First-principles data

| Compound | Case | Theory | Remark | Result |
|---|---|---|---|---|
| Si–N bond rupture upon H3PO4 attack on the silicon nitride model compound SiF3-NHSiH3 in aqueous media | 1 further explicit water, etchant at 1 mol/L, an alternative to the lowest path found, associative path | r2SCAN-D4/SMD//B3LYP-D4 | this method missed its lab check; ωB97M-V's Si-N barriers are far below those from measured etch rates | maximum Gibbs energy rise from the reactants or any minimum to a later transition state at 25 °C 46.0 kJ mol⁻¹ |
| Ge-Si bond breaking by OH⁻(aq) in SiGe modeled as a GeH2(SiH3)-SiH3 cluster | 4 further explicit waters, etchant at 1 mol/L, direct path with no adduct | ωB97M-V/SMD//B3LYP-D4 | this method missed its lab check; ωB97M-V's barriers for Ge and SiGe are far above those from measured etch rates | maximum Gibbs energy rise from the reactants or any minimum to a later transition state at 25 °C 120.0 kJ mol⁻¹; log10 of the Eyring rate constant per bond (s⁻¹) at 25 °C and 1 M etchant -8.2; log10 of the bimolecular Eyring rate constant per bond (L mol⁻¹ s⁻¹, 25 °C, dilute limit) -8.2 |
| aqueous Si(SiH3)2F-SiH3 + H3O⁺ reaction (acid hydrolysis of the Si–Si bond in a cluster model of silicon) | 3 further explicit waters, etchant at 1 mol/L, an alternative to the lowest path found, direct path with no adduct | ωB97M-V/C-PCM//B3LYP-D4 | this method missed its lab check; probably too high, as the hydronium must stay beside the bond | maximum Gibbs energy rise from the reactants or any minimum to a later transition state at 25 °C 183.6 kJ mol⁻¹ |
| the aqueous cleavage of the Si-O bond of SiF3-OSiH3 (a cluster model of SiO2) by water | 6 further explicit waters, in pure water, an alternative to the lowest path found, associative path | ωB97M-V/C-PCM//B3LYP-D4 | this method missed its lab check; rough, as a constrained structure stands in for a saddle | maximum Gibbs energy rise from the reactants or any minimum to a later transition state at 25 °C 35.5 kJ mol⁻¹ |
| wet-etch cleavage of the Si-C bond of Si(OH)3-C6H5 by HF2⁻ in water (cluster stand-in for an as-deposited or plasma-exposed low-k film) | 3 further explicit waters, etchant at 1 mol/L, associative path | r2SCAN-D4/SMD//B3LYP-D4 | this method missed its lab check | maximum Gibbs energy rise from the reactants or any minimum to a later transition state at 25 °C 102.8 kJ mol⁻¹; log10 of the Eyring rate constant per bond (s⁻¹) at 25 °C and 1 M etchant -5.2 |
| aqueous HF/H3O⁺ cleavage of the Ge–Ge bond in Ge(GeH3)3–GeH3, a cluster model for germanium | 3 further explicit waters, etchant at 1 mol/L, its parts already together, an alternative to the lowest path found, direct path with no adduct | ωB97M-V/C-PCM//B3LYP-D4 | this method missed its lab check; ωB97M-V's barriers for Ge and SiGe are far above those from measured etch rates | maximum Gibbs energy rise from the reactants or any minimum to a later transition state at 25 °C 198.8 kJ mol⁻¹ |
| Ti–O bond cleavage by F⁻ in the titanium silicate cluster model TiF3-OSi(OH)3 in aqueous solution | 3 further explicit waters, etchant at 1 mol/L, a path on which the metal first binds the new group | ωB97M-V/SMD//B3LYP-D4 | this method missed its lab check; the metal has fewer neighbors than in many solids, so may react far more easily than its film; the metal may hold too few waters; ωB97M-V's barriers on metals are below measured ones; forms with a further bridge, which can be much lower, were left out | maximum Gibbs energy rise from the reactants or any minimum to a later transition state at 25 °C 38.4 kJ mol⁻¹; log10 of the Eyring rate constant per bond (s⁻¹) at 25 °C and 1 M etchant 6.1 |
| aqueous HF–HCl etching of the Si-O bond of Si(OH)2-O in the ring cluster Si(OH)2O(SiH2O) (model of strained SiO2) | 3 further explicit waters, etchant at 1 mol/L, its parts already together, associative path | r2SCAN-D4/SMD//B3LYP-D4 | this method missed its lab check | maximum Gibbs energy rise from the reactants or any minimum to a later transition state at 25 °C 23.6 kJ mol⁻¹; log10 of the reaction rate per bond in 1/s from the Eyring equation at 25 °C with the preassociated etchant complex at 1 M 8.7 |